| Crystal | Case | Theory | Remark | Result |
|---|---|---|---|---|
| the gas-phase reaction Si(NHEt)(OMe)3 → Si(NH2)(OMe)3 + C2H4 | - | CCSD(T)//PBE0-D3(BJ) | not checked against measurements | enthalpy of reaction at 298 K 63.2 kJ mol⁻¹ |
| gas-phase reaction CO2 → CO + O | - | optB88-vdW//PBE0-D3(BJ) | not checked against measurements | enthalpy of reaction at 298 K 577.4 kJ mol⁻¹ |
| gas-phase reaction Si(CH3)3(NHSi(CH3)3) + Si(OH)(NH2)3 → Si(CH3)3(OSi(NH2)3) + Si(CH3)3(NH2) | second reactant: a molecular model of a silanol on nitride; surface modeled: silicon nitride | PBE0-D3(BJ)//ωB97X-D3(BJ) | not checked against measurements | ΔH$_{rxn}$ at 298 K -51.0 kJ mol⁻¹ |
| gas-phase reaction PtMe2(cod) + NH3 → PtMe(NH2)(cod) + CH4 | cod: 1,5-cyclooctadiene | PBE0-D3(BJ) | not checked against measurements | enthalpy of reaction at 298 K -16.4 kJ mol⁻¹; ΔS(298 K, 1 bar) for the reaction -10 J/(mol K) |
| gas-phase reaction Al(CH3CH(CH2)CH3)2(acac) → Al(CH3CH(CH2)CH3)2 + acac | acac: acetylacetonate | ωB97M-V//PBE0-D3(BJ) | not checked against measurements | enthalpy of reaction at 298 K 586.8 kJ mol⁻¹ |
| gas-phase reaction SiH2(NHtBu)2 + NH3 → SiH2(NH2)(NHtBu) + tBuNH2 | - | CCSD(T)//PBE0-D3(BJ) | not checked against measurements | enthalpy of reaction at 298 K 3.0 kJ mol⁻¹ |
| oxidative addition Co(CO)$_3$(g) + SiH$_2$Cl$_2$(g) → CoH(SiHCl$_2$)(CO)$_3$(g) | - | PW6B95-D3(BJ)//ωB97X-D3(BJ) | the same calculation in ωB97M-V missed its lab check on transition metals' reaction enthalpies; the bond is only partly broken in the product | ΔH$_{rxn}$ at 298 K -52.4 kJ mol⁻¹ |
| the gas-phase reaction SiF(CH3)3 → C2H6 + SiFCH3 | - | PBE0-D3(BJ) | not checked against measurements | enthalpy of reaction at 298 K 260.3 kJ mol⁻¹; reaction entropy change, ΔS$_r$, at 298 K and 1 bar 160 J/(mol K) |
| gas-phase reaction SnCl2 + NH3 → SnCl(NH2) + HCl | - | r2SCAN-D4//PBE0-D3(BJ) | not checked against measurements | enthalpy of reaction at 298 K 79.7 kJ mol⁻¹ |
| gas-phase reaction CH2C(OH)CHCO → CH2C(O)CHCO + H | - | ωB97M-V//PBE0-D3(BJ) | not checked against measurements | enthalpy of reaction at 298 K 339.4 kJ mol⁻¹ |
| gas-phase reaction Si(NEt2)(OMe)3 → SiH(OMe)3 + EtN=CHMe | - | ωB97M-V//PBE0-D3(BJ) | not checked against measurements | enthalpy of reaction at 298 K 149.3 kJ mol⁻¹; Gibbs free energy of reaction at 298 K and 1 bar 90 kJ mol⁻¹; Gibbs free energy of reaction at 500 K and 1 bar 48 kJ mol⁻¹; Gibbs free energy of reaction at 700 K and 1 bar 6 kJ mol⁻¹ |
| gas-phase reaction cyclo[C(CH2CH3)CH2CH2CH2CH] → cyclo[C(CH2CH3)CH2CH2CHCH] + H | - | rev-vdW-DF2//PBE0-D3(BJ) | not checked against measurements | enthalpy of reaction at 298 K 339.7 kJ mol⁻¹ |
| the gas-phase oxidative addition Ir(acac) + H2 → IrH2(acac) | acac: acetylacetonate | PBE0-D3(BJ)//ωB97X-D3(BJ) | the same calculation in ωB97M-V missed its lab check on transition metals' reaction enthalpies | ΔH$_{rxn}$ at 298 K -194.0 kJ mol⁻¹ |
| gas-phase ligand exchange Pt(MeCp)(CH3)3 + SiH2Cl2 → Pt(MeCp)(CH3)2Cl + SiH2ClCH3 | - | PBE0-D3(BJ)//ωB97X-D3(BJ) | not checked against measurements | ΔH$_{rxn}$ at 298 K 9.5 kJ mol⁻¹ |
| gas-phase reaction IrCp(cod) + H2 → IrH(cod) + CpH | cod: 1,5-cyclooctadiene | PBE0-D3(BJ) | not checked against measurements | enthalpy of reaction at 298 K 231.9 kJ mol⁻¹; ΔS(298 K, 1 bar) for the reaction 68 J/(mol K) |
| protolytic cleavage of a ligand from TiCl$_4$ by CH$_3$CH(CH$_3$)OH yielding Ti(CH$_3$CH(CH$_3$)O)Cl$_3$ and HCl in the gas phase | - | CCSD(T)//ωB97X-D3(BJ) | the same calculation in ωB97M-V missed its lab check on transition metals' reaction enthalpies | ΔH$_{rxn}$ at 298 K -28.7 kJ mol⁻¹ |
| gas-phase reaction In(OiPr) → In(OH) + propene | - | ωB97M(2)//PBE0-D3(BJ) | not checked against measurements | enthalpy of reaction at 298 K 59.5 kJ mol⁻¹ |
| gas-phase protolysis Rh(acac)(cod) + HCOOH → Rh(HCOO)(cod) + Hacac | Hacac: acetylacetone (enol), acac: acetylacetonate, cod: 1,5-cyclooctadiene | PW6B95-D3(BJ)//ωB97X-D3(BJ) | the same calculation in ωB97M-V missed its lab check on transition metals' reaction enthalpies | ΔH$_{rxn}$ at 298 K 37.9 kJ mol⁻¹ |
| gas-phase reaction Ti(N(CH3)2)2Cl2 → Ti(N(CH3)2)2Cl + Cl | - | PBE0-D3(BJ) | not checked against measurements | enthalpy of reaction at 298 K 434.5 kJ mol⁻¹; reaction entropy change, ΔS$_r$, at 298 K and 1 bar 140 J/(mol K) |
| gas-phase reaction AlH2Br → AlHBr + H | - | CCSD(T)//PBE0-D3(BJ) | not checked against measurements | enthalpy of reaction at 298 K 350.3 kJ mol⁻¹ |
| gas-phase reaction Rh(EtCp)(CO)2 → Rh(EtCp)(CO) + CO | - | r2SCAN+rVV10//PBE0-D3(BJ) | not checked against measurements; a ground state's spin is unsure | enthalpy of reaction at 298 K 250.5 kJ mol⁻¹ |
| gas-phase formation of W(SiCl$_3$)F$_5$ and SiCl$_3$F from WF$_6$ and Si$_2$Cl$_6$ by silylation | - | r2SCAN-D4//ωB97X-D3(BJ) | not checked against measurements | ΔH$_{rxn}$ at 298 K 36.7 kJ mol⁻¹ |
| gas-phase reaction WF5 → WF4 + F | - | rev-vdW-DF2//PBE0-D3(BJ) | - | enthalpy of reaction at 298 K 474.8 kJ mol⁻¹ |
| the gas-phase reaction Si(CH3)3(OC(CF3)(CHC(CF3)(O))) → Si(CH2)(CH3)(OC(CF3)(CHC(CF3)(O))) + CH4 | - | PBE0-D3(BJ) | not checked against measurements | enthalpy of reaction at 298 K 118.5 kJ mol⁻¹; reaction entropy change, ΔS$_r$, at 298 K and 1 bar 121 J/(mol K) |